| Formula | Space group | System | Method | Result |
|---|---|---|---|---|
| TaVC2 | P-6m2 | on the lattice of TaNbC2 | DFT (PBEsol) | average nearest-neighbor distance 2.234 Å; avg. NN distance at the V site (6 neighbors) 2.211 Å |
| B2 MgAg | Pm-3m | +0.8% isotropic strain within the (110) plane | DFT (r2SCAN) | density of states N(E) averaged over approximately EF ± 0.2 eV 0.270 states/eV per atom; average Fermi velocity 13.24 10⁵ m/s; polarization-averaged intraband plasma energy 8.592 eV; direction-averaged ρλ 9.306 10⁻¹⁶ Ω m²; avg. in-plane stress (+ = tension) 1.085 GPa |
| tetragonal LaRhGe3 | I4mm | - | DFT (r2SCAN) | V/N 19.9 Å³ per atom |
| tetragonal BiScInN3 | I4mm | - | PET-MAD-S 1.6 (machine-learned potential) | E_form -0.33 eV per atom |